Simulation summary

* Cu (copper) (Fm-3m, No. 225), zinc as a solute on the (111) face, unreconstructed, with the B step (close-packed, with a triangular microfacet), on the vicinal (332) surface with terraces 11.7 Å wide, one Zn per 7.6 Å of step: r2SCAN+rVV10 on rescaled PBEsol geometries (remark: this method missed its lab check; sensitive to the k-mesh) step binding energy (most stable step site vs. most stable terrace site, positive if the step is favored) 0.08 eV, shift in step-edge energy per unit length for terrace-to-step transfer of zinc -10 meV/Å, dilute-limit Boltzmann estimate of log10(best step site occupancy/best terrace site occupancy) at 25 °C 1.3, dilute-limit Boltzmann estimate of log10(best step site occupancy/best terrace site occupancy) at 200 °C 0.8, dilute-limit Boltzmann estimate of log10(best step site occupancy/best terrace site occupancy) at 400 °C 0.6
* Al (aluminium) (Fm-3m, No. 225), silicon as a solute on the (111) face, unreconstructed, with the B step (close-packed, with a triangular microfacet), on the vicinal (332) surface with terraces 13.1 Å wide, one Si per 8.5 Å of step: RPBE on rescaled PBEsol geometries (remark: the same calculation in r2SCAN+rVV10 missed its lab check; sensitive to the k-mesh) step binding energy (most stable step site vs. most stable terrace site, positive if the step is favored) 0.34 eV, shift in step-edge energy per unit length for terrace-to-step transfer of silicon -39 meV/Å, dilute-limit Boltzmann estimate of log10(best step site occupancy/best terrace site occupancy) at 25 °C 5.7, dilute-limit Boltzmann estimate of log10(best step site occupancy/best terrace site occupancy) at 200 °C 3.6, dilute-limit Boltzmann estimate of log10(best step site occupancy/best terrace site occupancy) at 400 °C 2.5